Be$_{2}$ZnCdTe$_{4}$ (Pm) / PBEsol (remark: doubtful) / hole mass (harmonic mean over directions): 0.304 m_e
Mg$_{6}$SO$_{3}$Se$_{2}$ (P1), P = 3 GPa / PET-MAD-S 1.6 (machine-learned potential) / volume: 15 Å³/atom
Nb6NiGa (Pm-3) / PET-OMat-S (machine-learned potential) / formation energy: -0.1 eV/atom
Y$_{3}$SbBi$_{2}$ (P-3m1) / MS-PBEl / formation energy: -1.1 eV/atom
Mg$_{2}$PtAuSb$_{2}$ (P-4m2) / vdW-DF3-opt1 / density of states within about 0.4 eV of the Fermi level: 0.231 states/eV per atom
Mg$_{3}$ZnCd (Imm2), P = 2 GPa / HSE06 / calculated band gap: 0.0 eV
Rb$_{3}$WO$_{3}$F$_{3}$ (R3), sheared by +1.5% between the [1-100] and [11-20] axes / HISS / calculated smallest direct gap: 6.938 eV
rhombohedral CsZn2BO3Cl2 (R32) / SevenNet-0 (machine-learned potential) / bulk modulus: 29 GPa
SrCuIrGe$_{2}$ (I-4m2) / r2SCAN / resistivity at 300 K: 26 μΩ cm
Ba$_{3}$SrNb$_{2}$O$_{9}$ (P-3m1), [11-20] axis strained uniaxially by +3% / MACE-MPA-0 (machine-learned potential) / energy relative to the unstrained cell: 5.763 meV/atom / uniaxial stress, positive in tension: 3.707 GPa
Mo$_{8}$NbW (P-1), using the Mo$_{8}$CrW cell parameters / r2SCAN / lowest optical phonon at the zone centre (negative if imaginary): 153.6 cm⁻¹
WSi$_{3}$C$_{4}$ (Amm2), -1.5% (001) biaxial strain / GFN1-xTB (tight binding) / lowest optical phonon at the zone centre (negative if imaginary): 118.6 cm⁻¹
Ac2Lu2Te5S (Cm), -2.4% biaxial strain in the (010) plane, other dimensions held / PET-MAD-S 1.6 (machine-learned potential) (remark: without LO-TO splitting) / highest zone-center phonon: 222 cm-1
TaNbNi$_{2}$ (P4/mmm) / PBEsol (remark: without LO-TO splitting) / highest zone-center phonon: 234 cm-1
LaBiRuAlO$_{6}$ (R3) / MACE-MPA-0 (machine-learned potential) / volume: 12 Å³/atom
CrCdInF6 (P312), on the lattice of MoCdInF6 / LAK / magnetic moment: 0.3 μB/atom